Simulation summary

| Crystal | System | Theory | Remark | Result |
|---|---|---|---|---|
| *CHCF2 → *CCF2 + *H over Ir(111) | - | rev-vdW-DF2 | this method missed its lab check | activation barrier relative to the adsorbed reactant 0.44 eV |
| scission of AlH3Cl* into AlH3* and Cl* on γ-TiAl(110) terminated by Al | - | rev-vdW-DF2 | this method missed its lab check; a bond is so stretched that an adsorbate may be little more than its pieces; the saddle has no imaginary mode on a rigid slab | activation barrier relative to the adsorbed reactant 0.84 eV |
| *CH2C(C)C → *CHC(C)C + *H over Ru(10-15) | - | optB88-vdW//rev-vdW-DF2 | the same calculation in rev-vdW-DF2 missed its lab check | activation barrier relative to the adsorbed reactant 1.19 eV |
| Br atom transfer from adsorbed TaBr4 to the Si-terminated TaSi2(10-12) surface, leaving TaBr3* | - | rev-vdW-DF2 | this method missed its lab check | activation barrier relative to the adsorbed reactant 0.04 eV |
| CH3NCCH2* → CH3NCCH* + H* on the Sc/Si-terminated ScSi(010) surface (lattice constants c < a < b) | - | optB88-vdW//rev-vdW-DF2 | the same calculation in rev-vdW-DF2 missed its lab check | activation barrier relative to the adsorbed reactant 0.82 eV; transition-state energy referenced to the vapor-phase reactant -1.99 eV |
| reaction C2* → 2 C* on N-terminated ε-TaN(10-11) | - | r2SCAN+rVV10//rev-vdW-DF2 | the same calculation in rev-vdW-DF2 missed its lab check; a much lower path may exist | activation barrier relative to the adsorbed reactant 3.61 eV |
| the reaction H2* → 2 H* on Al-terminated θ-CuAl2(001) precovered with 2.7 (Cp) per nm² | 1.83 nm² cell | optB88-vdW//rev-vdW-DF2 | the same calculation in rev-vdW-DF2 missed its lab check on clean surfaces' barriers | activation barrier relative to the adsorbed reactant 1.10 eV; reverse reaction barrier with respect to separately adsorbed products 1.06 eV; transition-state energy referenced to the vapor-phase reactant 0.99 eV |
| elementary step TiBr* → Ti* + Br* on the Si-terminated (111) surface of C54-TiSi2 | - | rev-vdW-DF2 | this method missed its lab check; the top lies below the separated reactants or products | activation barrier relative to the adsorbed reactant 0.97 eV |
| the reaction Al(CH2CHCH2)(CH3)* → Al(CH2CHCH2)* + CH3* on Al/Ni-terminated NiAl(110) | - | RPBE//rev-vdW-DF2 | - | activation barrier relative to the adsorbed reactant 0.68 eV |
| the reaction Ir(CH2CHCH2)3* → Ir(CH2CHCH2)2(CH2CHCH)* + H* on Si-terminated IrSi(011) (axes b < a < c) | - | rev-vdW-DF2 | this method missed its lab check | activation barrier relative to the adsorbed reactant 0.99 eV; transition-state energy referenced to the vapor-phase reactant -1.30 eV |
| H atom transfer from adsorbed HCO to the Si-terminated NiSi2(111) surface, leaving CO* | - | rev-vdW-DF2 | this method missed its lab check | activation barrier relative to the adsorbed reactant 0.91 eV |
| the reaction MoOF4* → MoF4* + O* on Mo(110) | - | r2SCAN+rVV10//rev-vdW-DF2 | the same calculation in rev-vdW-DF2 missed its lab check; the barrier may be too low, as DFT didn't follow the whole path; it probably has a faster way to split | activation barrier relative to the adsorbed reactant 0.12 eV; transition-state energy referenced to the vapor-phase reactant -4.07 eV |
| dissociation of adsorbed SiH3SiH2SiH2 into adsorbed SiH3SiH2 and adsorbed SiH2 on the Ru/Si-terminated (110) surface of CsCl-type RuSi | - | RPBE//rev-vdW-DF2 | an adsorbate has partly split; the barrier may be too low, as DFT didn't follow the whole path | activation barrier relative to the adsorbed reactant 0.84 eV |
| Ti(HBr)(NH2)Br* → Ti(NH2)Br* + HBr* on N/Ti-terminated TiN(100) | - | rev-vdW-DF2 | this method missed its lab check; freeing the products takes more than this barrier; a reactant or product has no intact minimum | activation barrier relative to the adsorbed reactant 0.12 eV |
| *AlCl2 → *AlCl + *Cl over Rh(211) | - | r2SCAN+rVV10//rev-vdW-DF2 | the same calculation in rev-vdW-DF2 missed its lab check; the slab's lower magnetic state isn't used | activation barrier relative to the adsorbed reactant 0.07 eV |
| decomposition of adsorbed cyclo[CH(SiH)CHCHCHCH] to adsorbed cyclo[CH(Si)CHCHCHCH] and adsorbed H on Si-terminated tetragonal MoSi2(112) | - | r2SCAN+rVV10//rev-vdW-DF2 | the same calculation in rev-vdW-DF2 missed its lab check; the surface itself rearranges; the barrier may be too low, as DFT didn't follow the whole path | activation barrier relative to the adsorbed reactant 0.73 eV |
| the reaction B2* → 2 B* on Al-terminated RuAl(100) | - | r2SCAN+rVV10//rev-vdW-DF2 | the same calculation in rev-vdW-DF2 missed its lab check; the saddle has no imaginary mode on a rigid slab; the top lies below the separated reactants or products | activation barrier relative to the adsorbed reactant 1.43 eV |
| surface reaction Al(CH3CH(CH2)CH3)3Cl(ads) → Al(CH3CH(CH2)CH3)3(ads) + Cl(ads) on Al3Ti(110) with Al termination | - | optB88-vdW//rev-vdW-DF2 | the same calculation in rev-vdW-DF2 missed its lab check; only an estimate, as no saddle converged | activation barrier relative to the adsorbed reactant 0.48 eV |
| SiCl2I(ads) → SiCl2(ads) + I(ads) on NiSi(111) with mixed Ni/Si termination | - | rev-vdW-DF2 | this method missed its lab check | activation barrier relative to the adsorbed reactant 0.09 eV |
| H atom transfer from adsorbed SiHI3 to the Si-terminated Mo3Si(110) surface, leaving SiI3* | - | RPBE//rev-vdW-DF2 | it probably has a faster way to split; only an estimate, as no saddle converged | activation barrier relative to the adsorbed reactant 0.92 eV; transition-state energy referenced to the vapor-phase reactant 0.21 eV |
| dissociation of adsorbed NO into adsorbed N and O on Al/Ir-terminated IrAl(110) | - | r2SCAN+rVV10//rev-vdW-DF2 | the same calculation in rev-vdW-DF2 missed its lab check | activation barrier relative to the adsorbed reactant 0.45 eV |
| Cl atom transfer from adsorbed Al(CH3)2ClI to the Al-terminated Al3Ta(110) surface, leaving Al(CH3)2I* | - | optB88-vdW//rev-vdW-DF2 | the same calculation in rev-vdW-DF2 missed its lab check; an earlier saddle may be higher | activation barrier relative to the adsorbed reactant 0.55 eV |
| the reaction CH2NH2* → CH2* + NH2* on Cu(111) | - | RPBE//rev-vdW-DF2 | - | activation barrier relative to the adsorbed reactant 1.49 eV |
| H atom transfer from adsorbed CH3OH to the Si-terminated CoSi2(111) surface, leaving CH3O* | - | r2SCAN+rVV10//rev-vdW-DF2 | the same calculation in rev-vdW-DF2 missed its lab check | activation barrier relative to the adsorbed reactant 0.34 eV; transition-state energy referenced to the vapor-phase reactant -0.36 eV |
| AlH(CH3)Cl(ads) → Al(CH3)Cl(ads) + H(ads) on CoAl(110) with mixed Al/Co termination | - | rev-vdW-DF2 | this method missed its lab check | activation barrier relative to the adsorbed reactant 0.03 eV; transition-state energy referenced to the vapor-phase reactant -2.70 eV |
| *CH3OH → *CH3O + *H on t-WSi2(112) (tetragonal phase, Si-terminated) | - | r2SCAN+rVV10//rev-vdW-DF2 | the same calculation in rev-vdW-DF2 missed its lab check | activation barrier relative to the adsorbed reactant 0.49 eV; transition-state energy referenced to the vapor-phase reactant -0.38 eV |
| the reaction SiH2SiH2* → 2 SiH2* on Ni-terminated δ-Ni2Si(100) (axes b < a < c) | - | rev-vdW-DF2 | this method missed its lab check | activation barrier relative to the adsorbed reactant 0.53 eV |